| crystal | system | theory | closest chromium–arsenic distance, charge state +1 [Å] | distance of the Cr atom from the lattice site, charge +1 [Å] | closest chromium–arsenic distance, charge state 0 [Å] | distance of the Cr atom from the lattice site, charge 0 [Å] | closest chromium–arsenic distance, charge state -1 [Å] | distance of the Cr atom from the lattice site, charge -1 [Å] |
|---|---|---|---|---|---|---|---|---|
| CuAu-ordered GaAlAs<sub>2</sub> | Cr<sub>Al</sub>, an ordered alloy | r²SCAN | 2.42 | 0.04 | 2.45 | 0.09 | 2.47 | 0.02 |